Computed values

HSE06 gives hexagonal WMo₂Te₆ (P6̄m2) a computed VBM–CBM gap of 1.27 eV. SCAN+rVV10 predicts that tetragonal Pt₂In (I4/mmm) (at 15 GPa) has a computed VBM–CBM gap of 0.00 eV. HSE06 predicts that orthorhombic TaNb₂Cr₄Mo (Pmmm) has a computed VBM–CBM gap of 0.00 eV. B3LYP gives monoclinic In₂Al₅GaTe₄S₄ (Cm) (+3.6% biaxial strain in the (100) plane) a computed VBM–CBM gap of 1.32 eV. PBE0 gives tetragonal Ga₂SnTe (I4̄2d) (+3% uniaxial strain along [100]) a computed VBM–CBM gap of 1.00 eV. r2SCAN predicts that monoclinic Cs₂BiSbO₄ (C2) has a computed VBM–CBM gap of 2.66 eV. r2SCAN gives orthorhombic LiSb₃O₄Cl₂ (Amm2) a computed VBM–CBM gap of 2.37 eV. PBEsol0 predicts that tetragonal YBiO₄ (I4₁/amd) (-2.4% biaxial strain in the (001) plane) has a computed VBM–CBM gap of 3.06 eV.